Sr6CuAg5Zn6 (P-62m); hybrid DFT (HSE06) (remark: doubtful: it includes the strain energy of another functional's geometry); E_mix (ref. SrAgZn and SrCuZn, both P-62m) -1.915 meV atom⁻¹
Sr3Cu2AgZn3 (P-62c); WC (remark: doubtful: it includes the strain energy of another functional's geometry); E_mix (ref. SrAgZn and SrCuZn, both P-62m) 4.594 meV atom⁻¹
hexagonal Sr-Cu-Ag-Zn compound Sr6Cu5AgZn6 (No. 174); HSE12s (remark: doubtful: it includes the strain energy of another functional's geometry); E_mix (ref. SrAgZn and SrCuZn, both P-62m) -0.095 meV atom⁻¹